Simulation summary

r2SCAN predicts that Au2In2SnSb (space group R3m) has a phonon-limited basal-plane resistivity at 300 K of 19.51 micro-ohm cm, a c-axis resistivity due to electron-phonon scattering at 300 K of 22.46 micro-ohm cm, a λe-ph of 0.567 and an electron mean free path (EMFP) at 300 K of 7.849 nm.
In the lab, unstrained Pd (Fm-3m) shows a resistivity of 11 μΩ cm (bulk value). PBEsol gives Pd (space group Fm-3m) (+1.5% biaxial strain in the (111) plane, other dimensions held) a phonon-limited basal-plane resistivity at 300 K of 9.272 micro-ohm cm, a c-axis resistivity due to electron-phonon scattering at 300 K of 8.780 micro-ohm cm, a λe-ph of 0.360 and an electron mean free path (EMFP) at 300 K of 6.974 nm.
r2SCAN gives PdNiIn3 (space group P3m1) a phonon-limited basal-plane resistivity at 300 K of 7.164 micro-ohm cm, a c-axis resistivity due to electron-phonon scattering at 300 K of 11.02 micro-ohm cm, a λe-ph of 0.197 and an electron mean free path (EMFP) at 300 K of 19.35 nm.
r2SCAN predicts that Y2HfIn3 (space group P4/mmm) (on the lattice of Sc2HfIn3) has a phonon-limited basal-plane resistivity at 300 K of 17.67 micro-ohm cm, a c-axis resistivity due to electron-phonon scattering at 300 K of 46.63 micro-ohm cm, a λe-ph of 0.311 and an electron mean free path (EMFP) at 300 K of 7.316 nm.
r2SCAN gives BaMg2Si2 (space group I4/mmm) (remark: doubtful) a phonon-limited basal-plane resistivity at 300 K of 60.38 micro-ohm cm, a c-axis resistivity due to electron-phonon scattering at 300 K of 83.32 micro-ohm cm, a λe-ph of 0.220 and an electron mean free path (EMFP) at 300 K of 10.17 nm.
r2SCAN gives SrCuSi (space group P-6m2) a phonon-limited basal-plane resistivity at 300 K of 12.56 micro-ohm cm, a c-axis resistivity due to electron-phonon scattering at 300 K of 141.3 micro-ohm cm, a λe-ph of 0.369 and an electron mean free path (EMFP) at 300 K of 8.230 nm.
PBEsol predicts that AlB2 (space group P6/mmm) has a phonon-limited basal-plane resistivity at 300 K of 3.833 micro-ohm cm, a c-axis resistivity due to electron-phonon scattering at 300 K of 3.315 micro-ohm cm, a λe-ph of 0.428 and an electron mean free path (EMFP) at 300 K of 28.75 nm.
PBEsol predicts that W3VC2Si2 (space group P3m1) (using the W3TiC2Si2 cell parameters) has a phonon-limited basal-plane resistivity at 300 K of 69.81 micro-ohm cm, a c-axis resistivity due to electron-phonon scattering at 300 K of 89.88 micro-ohm cm, a λe-ph of 1.707 and an electron mean free path (EMFP) at 300 K of 1.596 nm.
r2SCAN gives TiNbCAs (space group P63mc) a phonon-limited basal-plane resistivity at 300 K of 27.87 micro-ohm cm, a c-axis resistivity due to electron-phonon scattering at 300 K of 25.12 micro-ohm cm, a λe-ph of 0.162 and an electron mean free path (EMFP) at 300 K of 14.19 nm.
r2SCAN predicts that VIr (space group I41/amd) has a phonon-limited basal-plane resistivity at 300 K of 31.50 micro-ohm cm, a c-axis resistivity due to electron-phonon scattering at 300 K of 32.56 micro-ohm cm, a λe-ph of 0.623 and an electron mean free path (EMFP) at 300 K of 3.346 nm.
PBEsol predicts that Pt2PdSn (space group P4/mmm) has a phonon-limited basal-plane resistivity at 300 K of 27.72 micro-ohm cm, a c-axis resistivity due to electron-phonon scattering at 300 K of 37.31 micro-ohm cm, a λe-ph of 0.130 and an electron mean free path (EMFP) at 300 K of 14.82 nm.
r2SCAN predicts that ScZrP (space group P4/nmm) has a phonon-limited basal-plane resistivity at 300 K of 40.59 micro-ohm cm, a c-axis resistivity due to electron-phonon scattering at 300 K of 129.0 micro-ohm cm, a λe-ph of 0.604 and an electron mean free path (EMFP) at 300 K of 2.796 nm.
r2SCAN gives TaWMo2N4 (space group P-3m1) (P = 12 GPa) a phonon-limited basal-plane resistivity at 300 K of 10.38 micro-ohm cm, a c-axis resistivity due to electron-phonon scattering at 300 K of 54.59 micro-ohm cm, a λe-ph of 0.644 and an electron mean free path (EMFP) at 300 K of 6.325 nm.
PBEsol gives Hf3NbCN3 (space group P3m1) (using the Hf3ZrCN3 cell parameters) a phonon-limited basal-plane resistivity at 300 K of 87.34 micro-ohm cm, a c-axis resistivity due to electron-phonon scattering at 300 K of 32.47 micro-ohm cm, a λe-ph of 0.510 and an electron mean free path (EMFP) at 300 K of 4.818 nm.
PBEsol predicts that W5Mo (space group P4/mmm) (using the Nb5Mo cell parameters) has a phonon-limited basal-plane resistivity at 300 K of 8.180 micro-ohm cm, a c-axis resistivity due to electron-phonon scattering at 300 K of 8.480 micro-ohm cm, a λe-ph of 0.345 and an electron mean free path (EMFP) at 300 K of 12.12 nm.
r2SCAN predicts that Sc6Al2CN (space group Fm-3m) (-1.2% uniaxial strain along [111]) has a phonon-limited basal-plane resistivity at 300 K of 21.52 micro-ohm cm, a c-axis resistivity due to electron-phonon scattering at 300 K of 21.67 micro-ohm cm, a λe-ph of 0.104 and an electron mean free path (EMFP) at 300 K of 14.66 nm.